| compound | symmetry | case | functional | remark | mean electron effective mass [m_e] | expt. |
|---|---|---|---|---|---|---|
| Ag6AsPS6 | R3 | uniaxial strain ∥ [0001]: +1.2% | DFT-r2SCAN | - | 0.48 | - |
| cubic perovskite calcium hafnate | Pm-3m | external pressure of 8 GPa | DFT-PBE | - | 0.51 | - |
| Pb3Tl2O5F2 | I4/mmm | cell parameters taken from Pb3In2O5F2 | DFT-r2SCAN | - | 0.48 | - |
| MgZnCl4 | P-4m2 | +2% uniaxial strain along [110] | DFT (LDA) | - | 0.41 | - |
| 4H-silicon carbide | P63mc | - | DFT (LDA) | - | 0.36 | electron mass 0.36 m_e (4H, 300 K) |
| HfSiO4 | R-3m | +0.75% biaxial strain in the (0001) plane | DFT-PBE | - | 0.65 | - |
| IGZO (InGaZnO4) | R3m | (0001) plane strained biaxially by -1% | DFT-PBEsol | - | 0.19 | unstrained InGaZnO4 (amorphous): electron mass 0.34 m_e |
| ScInN2 | R-3m | - | LAK | - | 0.75 | - |
| Pb3Zr2O7 | I4/mmm | at 3 GPa | DFT-PBEsol | - | 0.40 | - |
| YSc2Ga2N5 | R3m | cell parameters taken from YSc2In2N5 | DFT-PBE | - | 0.49 | - |
| Y2GeHfO7 | Cm | - | DFT-r2SCAN | - | 0.48 | - |
| ordered Ga0.75Al0.25N | P3m1 | +1% biaxial strain in (10-10), no Poisson relaxation | BLYP+D3 | - | 0.20 | - |
| BaSrHf2O6 | P4/mmm | uniaxial strain ∥ [001]: -1% | DFT-PBE | - | 0.48 | - |
| calcite-type aluminum orthoborate | - | - | DFT-r2SCAN | - | 0.95 | - |
| SnSi2O6 | C222 | - | DFT-PBE | - | 0.65 | - |
| Ga8SnGeO16 | P-1 | -1% biaxial strain in the (010) plane | PBEsol+D3 | - | 0.25 | - |
| HgBeS2 | P3m1 | - | revPBE | - | 0.16 | - |
| ordered Hf0.5Zr0.5S2 | P-3m1 | - | GLLB-SC | - | 0.66 | - |
| fluorite thorium dioxide | - | - | r2SCAN+D3(BJ)-ATM | - | 1.56 | - |
| Ge2SeSO6 | Pm | - | DFT-PBE | - | 0.62 | - |
| In3AlSb4 | Pm | - | DFT-r2SCAN | - | 0.03 | - |
| Cd2ZnTe3 | Cmc21 | (010) plane strained biaxially by +2% | DFT-PBEsol | - | 0.06 | - |
| InS | - | sheet | DFT-PBEsol | - | 0.24 | - |
| cesium thallium trichloride (CsTlCl3) | Fm-3m | - | DFT (LDA) | - | 0.29 | - |
| HfZr2O6 | P-3m1 | - | DFT-PBEsol | - | 0.83 | - |
| ordered ZnS0.5Se0.5 | P3m1 | - | DFT-r2SCAN | - | 0.17 | - |
| BaSr2Sn3O9 | P-3m1 | - | DFT-PBE | doubtful: the gap is so narrow that the bands may be inverted | 0.11 | - |
| Ga2AlP3 | P3m1 | - | DFT-r2SCAN | - | 0.38 | - |
| boron nitride (BN) | P-6m2 | +3% biaxial strain in (0001), no Poisson relaxation | GLLB-SC | doubtful: the k-points may have missed a band edge, or a crossing of bands | 0.90 | - |
| GeTiO4 | P-4m2 | - | DFT-PBEsol | - | 0.36 | - |
| MgCdSnGeO6 | R3 | (0001) plane strained biaxially by +1.5% | optB88-vdW | - | 0.23 | - |
| NaScPBr | R3m | - | DFT-PBE | - | 1.59 | - |